LAK run on silver zinc tin sulfide (Ag2ZnSnS4) (#111), 33% unlike-species pairs, P-42m ordering (remark: doubtful: it includes the strain energy of another functional's geometry) finished: total energy with respect to the P-42c-ordered phase = 224.1 meV atom⁻¹